Within HSE06+D3, Bi2SSe2 [R-3m] is found to have a density of 7.218 g/cm3, an average nearest-neighbor distance ⟨dNN⟩ of 2.858 Å, a unit-cell parameter a of 4.083 Å, a c lattice constant of 29.07 Å and an average nearest-neighbor distance at the 6-coordinate Bi site of 2.902 Å.
PbClI [Pnma, #62] was studied in r2SCAN+rVV10, where its density equals 6.803 g/cm3, its average nearest-neighbor distance ⟨dNN⟩ equals 3.086 Å, its unit-cell parameter a equals 8.140 Å, its unit-cell parameter b equals 4.609 Å, its c lattice constant equals 9.617 Å and its average distance from the Pb site to its first coordination shell equals 2.924 Å.
Within r2SCAN, B4P2BiSb [P-4m2] is found to have a density of 5.989 g/cm3, an average nearest-neighbor distance ⟨dNN⟩ of 2.088 Å, a unit-cell parameter a of 3.474 Å, a c lattice constant of 10.02 Å and an average nearest-neighbor distance at the 4-coordinate Bi site of 2.299 Å.
LiAgLuBiTe4 [P2/m, #10] was studied in r2SCAN, where its density equals 7.202 g/cm3, its average nearest-neighbor distance ⟨dNN⟩ equals 3.046 Å, its unit-cell parameter a equals 7.514 Å, its unit-cell parameter b equals 4.348 Å, its c lattice constant equals 7.579 Å and its lattice angle β of the conventional cell equals 110.0 degrees.
Within r2SCAN, LaTaNbPt2 [I-4m2, #119] is found to have a density of 12.40 g/cm3, an average nearest-neighbor distance ⟨dNN⟩ of 2.796 Å, a unit-cell parameter a of 4.296 Å and an average nearest-neighbor distance at the 5-coordinate Pt site of 2.667 Å.
TiZn3 [P4/mmm, #123] was studied in r2SCAN, where its density equals 6.978 g/cm3, its average nearest-neighbor distance ⟨dNN⟩ equals 2.665 Å, its unit-cell parameter a equals 2.844 Å, its c lattice constant equals 7.180 Å and its average nearest-neighbor distance at the 12-coordinate Ti site equals 2.787 Å.
La3P2Se [C2/m] was studied in r2SCAN, where its density equals 5.501 g/cm3, its average nearest-neighbor distance ⟨dNN⟩ equals 2.996 Å and its Se–neighbour distance averaged over the 6 closest atoms equals 3.090 Å.
B4NP2As [Pmm2, #25] was studied in r2SCAN, where its density equals 3.788 g/cm3, its average nearest-neighbor distance ⟨dNN⟩ equals 1.878 Å, its unit-cell parameter a equals 3.110 Å, its unit-cell parameter b equals 3.119 Å, its c lattice constant equals 8.772 Å and its average distance from the B site to its first coordination shell equals 1.889 Å.
Within r2SCAN, Ca2AgAl7 [P-4m2, #115] is found to have a density of 3.017 g/cm3, an average nearest-neighbor distance ⟨dNN⟩ of 2.739 Å, a unit-cell parameter a of 4.262 Å, a c lattice constant of 11.42 Å and an average nearest-neighbor distance at the 16-coordinate Ca site of 3.419 Å.
Within r2SCAN, Zn3Ge [Pm-3m, #221] is found to have a density of 7.162 g/cm3, an average nearest-neighbor distance ⟨dNN⟩ of 2.803 Å, a unit-cell parameter a of 3.965 Å and an average nearest-neighbor distance at the 12-coordinate Zn site of 2.803 Å.
ordered AuIn0.5Al0.5Te2 [I-4, #82] was studied in r2SCAN, where its density equals 6.861 g/cm3, its average nearest-neighbor distance ⟨dNN⟩ equals 2.696 Å, its unit-cell parameter a equals 6.348 Å, its c lattice constant equals 12.57 Å and its average nearest-neighbor distance at the 4-coordinate Au site equals 2.744 Å.
Within r2SCAN, PdRh2 [I4/mmm] is found to have a density of 12.23 g/cm3, an average nearest-neighbor distance ⟨dNN⟩ of 2.661 Å, a unit-cell parameter a of 2.712 Å, a c lattice constant of 11.53 Å and an average nearest-neighbor distance at the 12-coordinate Pd site of 2.741 Å.